Task: estimate the HSE06 on r²SCAN geometries result for an O atom (bonded to 1 Ga and 2 Zn; 2.84 Å from the defect) at interstitial H (charge -1; as H on metal; nearest metals Ga at 1.6 Å, Zn at 1.7 Å, Ga at 3.1 Å, Ga at 3.1 Å and Ga at 3.1 Å) in amorphous InGaZnO4 of low density (5.53 g/cm³) (remark: such values missed their lab check; a learned potential made the glass; usually not the lowest form at this charge).
Answer: C_Q(¹⁷O) 4.90 MHz